Calculated properties

Crystal  Symmetry  Case  Functional  Remark  Result
ligand-exchange equilibrium [Hf(OH)2(H2O)6]²⁺ + HF ⇌ [HfF(OH)(H2O)5]²⁺ + 2 H2O in water  -  -  ωB97M-V/SMD//B3LYP-D4 with 12 explicit outer waters  not checked against measurements, and ωB97M-V/SMD's mean absolute error on binding constants is 1.8 log units  log10 equilibrium constant (25 °C) 9.6; standard Gibbs free energy change for the reaction at 25 °C -54.9 kJ/mol
gaseous RuMe⁻  -  triplet, anion of: methylruthenium  ωB97M-V//ωB97X-D3(BJ)  spin-contaminated  electronic energy difference E(quintet) − E(triplet) 0.34 eV
the third transition state in the aqueous cleavage of the Si-Si bond of SiF3-Si(SiH3)3 (a cluster model of silicon) by OH⁻  -  3 further explicit waters, etchant at 1 mol/L, associative path; at this point: H transfer  B3LYP-D4/C-PCM  -  length of the Si–Si bond to the leaving group 4.742 angstrom; imaginary frequency magnitude 467 cm-1
Al/Rh-terminated RhAl(110) with adsorbed NH2  -  -  r2SCAN+rVV10//rev-vdW-DF2  the same calculation in rev-vdW-DF2 missed its lab check  formation energy relative to NH3(g) and H2(g) -0.58 eV
Ge2SrZn2  I4/mmm  relaxed using the r2SCAN functional  LAK + Boltzmann transport with a constant relaxation time  the same calculation in r2SCAN missed its lab check on Hall coefficients for a constant mean free path  ordinary Hall coefficient R_0 at 295 K in a weak field parallel to a (negative for electron-like carriers) 9.32 ×10⁻¹⁰ m³/C; low-field ordinary Hall coefficient R_H at 295 K for B ∥ c 2.53 ×10⁻¹⁰ m³/C; ordinary Hall coefficient R_0 in the weak-field limit at 295 K, averaged over directions (negative for electron-like carriers) 7.06 ×10⁻¹⁰ m³/C
rhombohedral LaAlO3  R-3c  Mg on Al's site, in its lowest form at each charge  HSE06 hybrid DFT  rough, as the host's stress is far from linear; not checked against measurements  trace of the relaxation volume tensor for q = -1, E_F at the VBM 7.4 Å³; relaxation volume of the defect with charge -1, electron chemical potential at the CBM 8.8 Å³; dE_f/dε_∥ ((001) biaxial strain, tension positive, charge state -1, E_F = E_VBM) -152 meV/%; formation energy change per unit tensile strain under [100] uniaxial stress, q = -1, E_F at the valence band maximum -34 meV/%
B2* → 2 B* on Si-terminated tetragonal MoSi2(112)  -  -  RPBE//rev-vdW-DF2  not checked against measurements; the surface itself rearranges; an adsorbed atom has sunk below the surface  reaction energy with each species adsorbed separately 0.00 eV
zinc-blende SiGe  F-43m  Hg on Si's site, an ordered alloy, net spin 1 μB at charge -1 and 0 μB at charge -2  DD-r2SCAN  such values missed their lab check  E_rel (q = -1, from the q = -2 geometry) 0.09 eV; Huang–Rhys factor in charge state -1, starting from the geometry of charge state -2 5.7; effective phonon energy ħΩ in charge state -1, along the -1/-2 configuration coordinate 15 meV; E_rel (q = -2, from the q = -1 geometry) 0.13 eV; Huang–Rhys factor in charge state -2, starting from the geometry of charge state -1 7.5; effective phonon energy ħΩ in charge state -2, along the -1/-2 configuration coordinate 17 meV
loss of Br⁻ from ZnBr2 on gas-phase electron attachment to leave neutral ZnBr  -  -  PBE0-D3(BJ)//ωB97X-D3(BJ)  not checked against measurements  E_th (thermochemical, 0 K) 0.52 eV
α-cristobalite SiO2(101) with 4.9 single silanols per nm²  -  reaction O-AlCl2* + NH3 → O-AlCl(NH2)* + HCl (co-reactant's ligand exchange; following O-H* + AlCl3 → O-AlCl2* + HCl; the grafted Al is bonded to one O and one OH of the surface), 1.63 nm² cell  RPBE//r2SCAN+rVV10  not checked against measurements  energy of adsorption before reaction, with negative values for bound states -0.55 eV; ΔE_rxn from the separated reactants to the separated products 0.68 eV
NiSi (nickel monosilicide)  Pmmn  structure optimized with r2SCAN, axes chosen so that c > b > a  HSE06 hybrid DFT  -  average Fermi velocity 8.80 ×10⁵ m/s
freestanding ZrO2 membrane with (001) faces and 6 cation layers, derived from the polar oIII polymorph (Pca2_1)  -  polar axis [001], 4 H2O added to each side of the 27 Å² surface cell, positive and negative refer to the as-cut polarization  r2SCAN+rVV10  not checked against measurements; the film left that phase as it relaxed, and what it became depends on the search  deviation of the cation interplanar spacing d_1,2 from its bulk value (planes indexed from the surface with positive polarization charge) 8.9 %; deviation of the cation interplanar spacing d_2,3 from its bulk value (planes indexed from the surface with positive polarization charge) -7.0 %; deviation of the cation interplanar spacing d_3,4 from its bulk value (planes indexed from the surface with positive polarization charge) 10.4 %; deviation of the cation interplanar spacing d_4,5 from its bulk value (planes indexed from the surface with positive polarization charge) -7.0 %; deviation of the cation interplanar spacing d_5,6 from its bulk value (planes indexed from the surface with positive polarization charge) 9.3 %
amorphous InGaZnO4 of low density (5.53 g/cm³)  -  O atom (bonded to 2 In and 2 Zn; 3.18 Å from the defect) at interstitial H (charge +1; as a hydroxyl; nearest metals In at 2.6 Å, Zn at 2.7 Å, In at 2.8 Å, Ga at 3.0 Å and In at 3.1 Å)  r2SCAN meta-GGA  not checked against measurements; a learned potential made the glass; without the cell's charged background, about 0.2 eV higher per unit of positive charge; with the core hole its sign may differ  O 1s binding energy shift in the initial-state approximation, relative to the O mean in the pristine film 0.13 eV; initial-state O 1s core-level binding energy shift relative to the same atom in the defect-free structure 0.23 eV
gaseous MoCp2(NH2)  -  name: amidobis(cyclopentadienyl)molybdenum  binary-encounter-Bethe (BEB) theory on Hartree-Fock orbitals with an ωB97M-V threshold  not checked against measurements; Hartree-Fock's electronic state may differ from DFT's  Maxwellian electron-impact ionization rate coefficient at T_e = 2 eV 2.5e-15 m³/s; Maxwellian electron-impact ionization rate coefficient at T_e = 3 eV 1.2e-14 m³/s; Maxwellian electron-impact ionization rate coefficient at T_e = 5 eV 5.6e-14 m³/s; Maxwellian electron-impact ionization rate coefficient at T_e = 10 eV 2.4e-13 m³/s
ZnO (zinc monoxide)  -  V(O)–V(O) complex, charge +1, spin 1/2, about C1 symmetry, nucleus: O with 4 Zn at 1.94 to 1.99 Å, 1.94 Å from the atom with the most spin, mean of 2 alike  HSE06 hybrid DFT  this charge is never the stable one  ¹⁷O A-tensor eigenvalue of smallest magnitude -15.0 MHz; ¹⁷O A-tensor eigenvalue of intermediate magnitude -15.1 MHz; oxygen-17 hyperfine interaction tensor eigenvalue farthest from zero -27.1 MHz; core-polarization contribution to the ¹⁷O isotropic hyperfine coupling constant 2.99 MHz
SiC (carborundum)  F-43m  Bi substituting for Si at the (110) antiphase boundary, after in-plane rigid-body translation from the ideal configuration, in the +1 charge state  r2SCAN meta-GGA  -  nearest-neighbour distance of Bi at the site closest to the fault plane 2.132 angstrom; distance between Bi and its closest neighboring atom, far from the fault 2.139 angstrom